LAK on r2SCAN geometries predicts that a Ga atom (bonded to 4 O; to 5 O without the defect; 2.39 Å from the defect) at an O vacancy (charge 0; the missing O was bonded to 2 In, 1 Ga and 1 Zn; nearest metals In at 2.1 Å, Zn at 2.2 Å, In at 2.3 Å, Ga at 2.4 Å and Zn at 3.3 Å) in amorphous form of InGaZnO4 (remark: such values missed their lab check; a learned potential made the glass) has a NQCC C_Q for Ga-71 of 38.0 MHz.